First-principles data

ωB97X-D3(BJ) gives the transition state of the gas-phase oxidative addition Ir(Me-amd)(CO)2 + CH3CH2I → Ir(Me-amd)(C2H5)I(CO)2 (singlet path; Me-amd: N,N'-dimethylacetamidinate) a d(C–I) of the breaking bond of 2.53 Å, a MBO of the breaking C–I bond of 0.66, a forming Ir–C bond length of 2.67 Å, a Mayer bond order (MBO) of the Ir–C bond being formed of 0.30, a forming Ir–I bond length of 2.76 Å and a Mayer bond order (MBO) of the Ir–I bond being formed of 0.47. ωB97X-D3(BJ) predicts that the gas-phase oxidative addition of CH<sub>3</sub>CH<sub>2</sub>I to RuH<sub>2</sub>(PF<sub>3</sub>)<sub>3</sub> to form RuH<sub>2</sub>(C<sub>2</sub>H<sub>5</sub>)I(PF<sub>3</sub>)<sub>3</sub> (remark: a species has a lower, rearranged form) has a product C-I distance for the bond that was broken of 3.47 Å, a residual C···I Mayer bond order in the product after cleavage of that bond of 0.00, a length of the newly formed Ru–C bond in the product of 2.21 Å, a Mayer bond order (MBO) of the newly formed Ru–C bond in the product of 0.85, a length of the newly formed Ru–I bond in the product of 2.70 Å and a Mayer bond order (MBO) of the newly formed Ru–I bond in the product of 0.78.